Computed values

* bare Si(100) p(2×2) surface with tilted dimers, C atom (bonded to 3 H and O; one of 4 alike) of intact adsorbed Ti(OMe)4, θ = 0.85 nm⁻²: r2SCAN ΔSCF on r2SCAN+rVV10 geometries (remark: not checked against measurements) initial-state part of the C 1s shift (relative to C bonded to 3 H and O in gaseous Ti(OMe)4) 1.54 eV
* overall reaction TiBr4(g) + (7/6) Al(CH3)3(g) = TiAl(s) + (1/6) AlBr3(g) + (7/2) CH3Br(g): rev-vdW-DF2 (remark: this method missed its lab check, putting depositions too far uphill) ΔE_elec of reaction 3.87 eV, reaction free energy ΔG(T = 200 °C, pi = 1 bar for each gas) 3.31 eV, reaction free energy ΔG(T = 300 °C, pi = 1 bar for each gas) 3.19 eV, reaction free energy ΔG(T = 400 °C, pi = 1 bar for each gas) 3.07 eV
* 3 atomic planes of N-terminated cubic (rock-salt) TiN(111) sandwiched between two fcc Cu(111) electrodes, layers named in order from the bottom, domain matching 13:9:13 in surface cells, strain within 1%, close-packed rows offset in azimuth by 14° then 14° relative to the preceding layer, two leads crystallographically aligned: LAK + Landauer transport (remark: the same calculation in r2SCAN missed its lab check on sharp joins of pure metals; an idealized interface) area-normalized resistance 2.37 fΩ m², average electron reflection coefficient 72.5 %, Landauer conductance per unit cross-sectional area 0.3064 ×10¹⁵ S/m²
* Lu,Nb-codoped polar orthorhombic Hf0.5Zr0.5O2 (Pca2₁) with 12.5% Lu and 12.5% Nb on the cation sites, fully relaxed, one Hf12Zr12Lu4Nb4O64 SQS, uniform switching through the tetragonal P4_2/nmc structure: r2SCAN+rVV10 (remark: this method missed its lab check; real films switch at far lower fields) homogeneous-switching coercive field from the path's steepest slope, forward 10.7 MV/cm, Ec (intrinsic, max. path slope, backward) 11.9 MV/cm
* a-Si3N4 slab terminated by NH2 (4.3 nm⁻²) and NH (4.3 nm⁻²), reaction [C4H10O3Si]H* + RuO4 → [C4H10O3Si]ORuO2(OH)* at a full inhibitor layer of butyltrihydroxysilane (bound by Si(nBu)(OH)3 + NH2* → SiC4H11O3* + NH3; 3.4 per nm²), less one molecule per cell,, supercell area 1.16 nm², p_gas = 10 Pa: transition-state theory on HSE06-D3(BJ)//r2SCAN+rVV10 (remark: not checked against measurements; its edge-sharing tetrahedra may be unusually reactive; one patch of a glass that a learned potential made; the reference layer relaxed to a lower form; the slab has a lower form; with estimated vibrations) Arrhenius parameter Ea for the rate constant from the adsorbed state at 250 °C 1.13 eV, common logarithm of the forward reaction rate coefficient (per second, from the adsorbed state) at 250 °C 1.7, log10 of the backward rate constant (s⁻¹) at 250 °C -8.6, lg of the reactive collision probability at the surface at 250 °C -6.9
* a-InGaZnO4 (cooling rate 3 K/ps), Zn atom (neighbours O at 1.87, 1.89, 2.13 and 2.18 Å; nearest metal Zn at 2.85 Å; 2.38 Å from the defect) at an O vacancy (charge +2; the missing O was bonded to 1 In, 2 Ga and 1 Zn; nearest metals In at 2.2 Å, Zn at 2.4 Å, Ga at 2.5 Å, Ga at 2.8 Å and In at 3.1 Å): HSE06 ΔSCF on r2SCAN geometries (remark: not checked against measurements; a learned potential made the glass; without the cell's charged background, about 0.2 eV higher per unit of positive charge) XPS chemical shift ΔEb of the Zn 2p level relative to its mean in the defect-free film 0.56 eV
* TiSi2(001) (Strukturbericht C54, clean surface), Ru atom (bonded to 6 C, and to 2 Si and 2 Ti of the surface) of intact adsorbed RuCp2, θ = 0.64 nm⁻²: PBEsol ΔSCF on r2SCAN+rVV10 geometries (remark: not checked against measurements; the thin slab distorts; the surface is metastable, as it has a lower form; partly dissociated, with a bond stretched by over 18%; less sure for a transition metal in a compound) core-level Ru 3d5/2 binding-energy shift (relative to Ru bonded to 10 C in gaseous RuCp2, after adding the adsorbate-free surface's work function) -1.83 eV
* zinc-blende GaP, O_{P}, charge 0, spin 1/2, about C3v symmetry, nucleus: Ga with 4 P at 2.36 Å, 3.87 Å from the atom with the most spin, mean of 3 alike: PBEsol on HSE06 geometries spin-up minus spin-down electron count in the atom's Voronoi cell 0.021 electrons
* the gas-phase dissociative electron attachment e⁻ + Zr(OtBu)4 → Zr(OtBu)3 + OtBu⁻: PBE0-D3(BJ)//ωB97X-D3(BJ) (remark: not checked against measurements) thermodynamic threshold energy at 0 K 3.21 eV
* O vacancy in a stack of amorphous HfO2 and amorphous SiO2 between TiN(001) electrodes with 1.7 more O per nm², 6.5 Å from the electrode's outer plane at interface 1 (with the amorphous HfO2), in the amorphous HfO2, at a site bonded to 3 Hf, 8.6×10¹³ per cm²: LAK (remark: one site in one model; not checked against measurements) formation energy with the electron reservoir at the electrode Fermi level and O2 molecules as the atomic reservoir 6.89 eV, energy cost of moving oxygen from this site to an interstitial site deep in the electrode (negative when favourable) 8.62 eV, E_scav(O), this site → pre-existing V_N in the electrode (negative = exothermic) 2.40 eV, energy to move O from this site to the nearer interface (negative if favorable) 1.88 eV
* indium-doped 4H-SiC (P6_3mc) containing 1.3×10²¹ cm⁻³ of substitutional In_C (2.78% of that sublattice), r2SCAN cell dimensions of the dopant-free crystal, periodic neutral dopants, h site 4-fold coordinated by Si, local point group 3m, spin-orbit effects excluded: TASK on r2SCAN geometries (remark: not checked against measurements; another form is close in energy, and other methods may prefer it) computed mean energy of the majority-spin In p level in the gap (above the valence band edge) 1.53 eV, computed bottom of the majority-spin In p level in the gap (above the valence band edge) 0.99 eV, computed top of the majority-spin In p level in the gap (above the valence band edge) 2.22 eV, electron occupancy of the spin-up (majority) In p level in the gap 95 %, share on In of the majority-spin In p level in the gap 32 %
* ZrF4 in No. 14: rev-vdW-DF2 (remark: not checked against measurements) heat of formation at 298 K from solid zirconium and F2 gas at 1 bar, with harmonic phonons -3.823 eV per atom